{"compound": "Rb2Sn2O5", "space_group": "P4/mmm", "method": "SevenNet-l3i5 (machine-learned potential)", "lowest Γ-point phonon frequency excluding acoustic modes (imaginary reported as negative) [cm-1]": 82.42}
{"compound": "ScYGaN3", "space_group": "Cm", "method": "SevenNet-l3i5 (machine-learned potential)", "lowest Γ-point phonon frequency excluding acoustic modes (imaginary reported as negative) [cm-1]": 100.8}
{"compound": "SiS2", "space_group": "P4_2/nmc", "method": "PBE+D3(BJ)", "lowest Γ-point phonon frequency excluding acoustic modes (imaginary reported as negative) [cm-1]": 46.59, "direction-averaged optical dielectric constant": 5.350, "static refractive index n(0) averaged over directions": 2.313}
{"compound": "hexagonal-diamond Ge", "space_group": "P63/mmc", "system": "-2.4% biaxial strain in the (10-10) plane, other dimensions held", "method": "MACE-MPA-0+D3(BJ) (machine-learned potential)", "lowest Γ-point phonon frequency excluding acoustic modes (imaginary reported as negative) [cm-1]": 69.05}
{"compound": "ThTe3", "system": "two-dimensional structure", "method": "PET-OMat-S (machine-learned potential)", "lowest Γ-point phonon frequency excluding acoustic modes (imaginary reported as negative) [cm-1]": 25.10}
{"compound": "half-Heusler ZrCoSb", "space_group": "F-43m", "method": "DFT (LDA)", "lowest Γ-point phonon frequency excluding acoustic modes (imaginary reported as negative) [cm-1]": 213.2}
{"compound": "ordered Sn0.375Si0.125Ge0.5", "space_group": "P3m1", "system": "-1.5% (11-20) biaxial strain", "method": "DFT-PBE", "lowest Γ-point phonon frequency excluding acoustic modes (imaginary reported as negative) [cm-1]": 28.46}
{"compound": "MgCdZn2Te4", "space_group": "P3m1", "method": "DFT-PBE", "lowest Γ-point phonon frequency excluding acoustic modes (imaginary reported as negative) [cm-1]": 25.56}
{"compound": "ZnIn2Se4", "space_group": "I-4", "system": "+2% (001) biaxial strain", "method": "DFT-PBE", "lowest Γ-point phonon frequency excluding acoustic modes (imaginary reported as negative) [cm-1]": 65.88}
{"compound": "Fe2CoPt", "space_group": "Cmcm", "method": "PET-OMat-S (machine-learned potential)", "lowest Γ-point phonon frequency excluding acoustic modes (imaginary reported as negative) [cm-1]": 65.42}
{"compound": "GeSi4C7", "space_group": "P-6", "method": "PET-MAD-S 1.6+D3(BJ) (machine-learned potential)", "remark": "doubtful: it relaxed to a cell whose proportions differ from the given one's by over 8%", "lowest Γ-point phonon frequency excluding acoustic modes (imaginary reported as negative) [cm-1]": -29.77}
{"compound": "HfZrN2", "space_group": "P4/mmm", "system": "+1% uniaxial strain along [100]", "method": "DFT-r2SCAN", "lowest Γ-point phonon frequency excluding acoustic modes (imaginary reported as negative) [cm-1]": 174.5}
{"compound": "MgCd2O3", "space_group": "P-3m1", "system": "-2% (0001) biaxial strain", "method": "MACE-MPA-0 (machine-learned potential)", "lowest Γ-point phonon frequency excluding acoustic modes (imaginary reported as negative) [cm-1]": 90.57}
{"compound": "NaAgO2", "space_group": "C2/m", "system": "shear strain of +1.5% between the [010] and [100] directions", "method": "DFT-PBEsol", "lowest Γ-point phonon frequency excluding acoustic modes (imaginary reported as negative) [cm-1]": 133.5}
{"compound": "C", "system": "two-dimensional structure, biaxial in-plane strain ε = +1.2%", "method": "CHGNet 0.3.0 (machine-learned potential)", "lowest Γ-point phonon frequency excluding acoustic modes (imaginary reported as negative) [cm-1]": 488.2}
{"compound": "TaNbWC3", "space_group": "P3m1", "method": "PET-OMAD-S (machine-learned potential)", "lowest Γ-point phonon frequency excluding acoustic modes (imaginary reported as negative) [cm-1]": 65.36}
{"compound": "ordered Ba0.5Ca0.5O", "space_group": "P4/mmm", "system": "in the unit cell of BaSrO2", "method": "MACE-MPA-0 (machine-learned potential)", "lowest Γ-point phonon frequency excluding acoustic modes (imaginary reported as negative) [cm-1]": -203.2}
{"compound": "LaAgO2", "space_group": "R-3m", "system": "-1% uniaxial deformation along [0001]", "method": "PET-OMAD-S (machine-learned potential)", "lowest Γ-point phonon frequency excluding acoustic modes (imaginary reported as negative) [cm-1]": 90.58}
{"compound": "ordered Si0.25Ge0.75", "space_group": "P-4m2", "system": "+3.6% biaxial strain parallel to (001), zero out-of-plane strain", "method": "DFT-PBEsol", "lowest Γ-point phonon frequency excluding acoustic modes (imaginary reported as negative) [cm-1]": 87.29}
{"compound": "B4 MgS", "method": "PET-OMAD-S (machine-learned potential)", "lowest Γ-point phonon frequency excluding acoustic modes (imaginary reported as negative) [cm-1]": 79.57}
{"compound": "cubic V3Si", "system": "-0.5% (111) biaxial strain", "method": "DFT-r2SCAN", "lowest Γ-point phonon frequency excluding acoustic modes (imaginary reported as negative) [cm-1]": 95.73}
{"compound": "rhombohedral GeTe", "system": "+2.4% uniaxial deformation along [0001]", "method": "DFT-PBEsol", "lowest Γ-point phonon frequency excluding acoustic modes (imaginary reported as negative) [cm-1]": 93.53}
{"compound": "Ru6Ge2Si", "space_group": "P-6", "method": "PET-OMat-S (machine-learned potential)", "lowest Γ-point phonon frequency excluding acoustic modes (imaginary reported as negative) [cm-1]": 59.12}
{"compound": "Ba3Ca3AlBiO2", "space_group": "P-4m2", "method": "SevenNet-0 (machine-learned potential)", "lowest Γ-point phonon frequency excluding acoustic modes (imaginary reported as negative) [cm-1]": -73.94}